DFT results

1. Mg$_{4}$ZrSnO$_{8}$ (space group P2/m), +4.5% (001) biaxial strain: WC calculated min. direct gap 2.980 eV